DFT results

At the CHGNet 0.3.0 (machine-learned potential) level, monoclinic MgV<sub>2</sub>O<sub>6</sub> in C2/m shows an atomic volume of 14 Å³/atom.